compound	space group	system	theory	remark	result
zinc-blende AlAs	F-43m	Cu on Al's site, charge -2, no free-carrier scattering, 1e20 defects/cm³	PBEsol (partly with r2SCAN force constants) + T-matrix and Boltzmann transport	the same calculation in r2SCAN missed its lab check on dopants that give free carriers; the defect's scattering is probably a little low	mean phonon-defect scattering rate (0.5 THz) 0.015 ns⁻¹; mean phonon-defect scattering rate (1 THz) 0.35 ns⁻¹; mean phonon-defect scattering rate (1.5 THz) 5.3 ns⁻¹; mean phonon-defect scattering rate (2 THz) 90 ns⁻¹; mean phonon-defect scattering rate (3 THz) 53 ns⁻¹; mean phonon-defect scattering rate (4 THz) 48 ns⁻¹
Al₇BN₈	Cm	Ga substituting for Al, ordered-alloy cell, site 4b, N coordination number 4, mean interatomic distance to these N atoms 1.90 Å	r2SCAN	may be far off, from a poor partition	Bader charge of the Ga atom (defect charge +2) 1.66 e; Bader charge of the Ga atom (defect charge +1) 1.67 e; Bader charge of the Ga atom (defect charge 0) 1.64 e